{"compound": "FeCo2Al3", "space_group": "P4/mmm", "system": "(101) surface, 10.7 Å film", "method": "DFT (r2SCAN)", "surface formation energy [J/m2]": 2.36}
{"compound": "Br6Rb2Zr(111) surface", "space_group": "Fm-3m, No. 225", "system": "film thickness 6.1 Å", "method": "hybrid DFT (HSE06)", "surface formation energy [J/m2]": 0.04}
{"compound": "AlAs5B2Ga2(11-20) surface", "space_group": "R3m, No. 160", "system": "film thickness 5.6 Å", "method": "hybrid DFT (HSE06)", "remark": "doubtful: it includes the strain energy of another functional's geometry", "surface formation energy [J/m2]": 0.65}
{"compound": "Ag2CuInSe4(100) surface", "space_group": "I-42m, No. 121", "system": "film thickness 7.1 Å", "method": "r²SCAN+SOC", "remark": "doubtful: it includes the strain energy of another functional's geometry", "surface formation energy [J/m2]": 0.19}
{"compound": "BiSn2Zn(11-20) surface", "space_group": "R3m, No. 160", "system": "film thickness 8.7 Å", "method": "DFT (PBEsol)", "surface formation energy [J/m2]": 0.45}
{"compound": "AgMgSn2Sr(100) surface", "space_group": "I-4m2, No. 119", "system": "film thickness 13.8 Å", "method": "hybrid DFT (HSE06)", "remark": "doubtful: it includes the strain energy of another functional's geometry", "surface formation energy [J/m2]": 0.79}
{"compound": "C2Hf3N3Zr2(110) surface", "space_group": "I4mm, No. 107", "system": "film thickness 4.6 Å", "method": "r²SCAN+SOC", "remark": "doubtful: it includes the strain energy of another functional's geometry", "surface formation energy [J/m2]": 1.81}
{"compound": "Ba6NiSr8(0001) surface", "space_group": "R-3, No. 148", "system": "film thickness 13.9 Å", "method": "BEEF-vdW", "remark": "doubtful: it includes the strain energy of another functional's geometry", "surface formation energy [J/m2]": 0.33}
{"compound": "LaCuS2", "space_group": "P3m1", "system": "(11-20) surface, 10.1 Å film", "method": "HSE12", "remark": "doubtful: it includes the strain energy of another functional's geometry", "surface formation energy [J/m2]": 0.52}
{"compound": "Al5Ni(11-20) surface", "space_group": "P-3m1, No. 164", "system": "film thickness 5.6 Å", "method": "MEAM (force field)", "surface formation energy [J/m2]": 1.07}
{"compound": "CuMg5(10-10) surface", "space_group": "P-62m, No. 189", "system": "film thickness 4.6 Å", "method": "SevenNet-0 (machine-learned potential)", "surface formation energy [J/m2]": 0.69}
{"compound": "ordered Mg0.5Zn0.5S(001) surface", "space_group": "Pnma, No. 62", "system": "film thickness 13.7 Å", "method": "PBEsol+D3(BJ)", "remark": "doubtful: it includes the strain energy of another functional's geometry", "surface formation energy [J/m2]": 0.87}